Simulation summary

We ran vdW-DF3-opt2 on MoHfSe4 (P-3m1) and found that its formation energy from the elements is -0.86 eV atom⁻¹.